Simulation summary

Calculations on ordered AlP0.875As0.125 (Fmm2) with DFT-PBEsol yield a hole conductivity effective mass (directional harmonic mean) of 0.331 m_e, a Voigt–Reuss–Hill shear modulus of 44.94 GPa, a VRH Young's modulus of 114.6 GPa, a Poisson's ratio ν_H in the Hill approximation of 0.275 and an empirically estimated Vickers hardness of 6.786 GPa. With MGGAC, we obtain for Ca4 Cl1 H1 N2 (R-3m) (remark: doubtful) a hole conductivity effective mass (directional harmonic mean) of 3.700 m_e. Calculations on F3 O3 Tl3 W1 (R3) (8 GPa) with BEEF-vdW yield a hole conductivity effective mass (directional harmonic mean) of 1.768 m_e. Calculations on bismuth tungsten oxide (Aea2) (+2% (100) biaxial strain, out-of-plane dimension fixed) with hybrid DFT (HSE06) (remark: doubtful) yield a hole conductivity effective mass (directional harmonic mean) of 2.874 m_e. With BEEF-vdW, we obtain for SiO2 (P212121) a hole conductivity effective mass (directional harmonic mean) of 1.937 m_e. With GLLB-SC, we obtain for ordered Mg0.2Cd0.8S0.6Te0.1Se0.3 (Pm) (6 GPa) a hole conductivity effective mass (directional harmonic mean) of 0.552 m_e. Calculations on K3 Se1 Ta1 Te3 (R3m) (+0.5% [0001] uniaxial strain) with DFT (r2SCAN) yield a hole conductivity effective mass (directional harmonic mean) of 0.710 m_e. Calculations on Au1 I4 Li3 (Amm2) (constrained to the Li3AgI4 lattice) with PBEsol+U yield a hole conductivity effective mass (directional harmonic mean) of 0.679 m_e. Calculations on GaSbAl4N2P4 (Cm) with DFT (r2SCAN) yield a hole conductivity effective mass (directional harmonic mean) of 0.821 m_e. Calculations on Au1 Bi1 Cs2 (Cmcm) (+1.5% biaxial strain parallel to (100)) with DFT (r2SCAN) yield a hole conductivity effective mass (directional harmonic mean) of 1.315 m_e, an energy relative to the unstrained structure of 1.754 meV atom⁻¹ and a half-trace of the in-plane stress tensor (compression negative) of 0.445 GPa. Calculations on carbon bisulfide (Cmce) with rVV10 (remark: doubtful) yield a hole conductivity effective mass (directional harmonic mean) of 1.047 m_e. With TASK, we obtain for Ba1 Bi1 Na1 Zn1 (F-43m) a hole conductivity effective mass (directional harmonic mean) of 0.401 m_e. Calculations on BaAs2O4 (R-3m) with r²SCAN+D4 yield a hole conductivity effective mass (directional harmonic mean) of 0.935 m_e. With r²SCAN+D3(BJ), we obtain for C8H4N2S2 (P21/c) (at 1.5 GPa) a hole conductivity effective mass (directional harmonic mean) of 2.107 m_e. Calculations on Fe1 Nb2 S6 (Cm) (-0.8% [010] uniaxial strain) with vdW-DF-C09 (remark: doubtful) yield a hole conductivity effective mass (directional harmonic mean) of 2.360 m_e. Calculations on Ca1 Ga2 Se2 Te2 (Cccm) (+2.4% biaxial strain parallel to (001)) with DFT (r2SCAN) yield a hole conductivity effective mass (directional harmonic mean) of 0.581 m_e, an energy relative to the unstrained structure of 8.188 meV atom⁻¹ and a half-trace of the in-plane stress tensor (compression negative) of 1.823 GPa.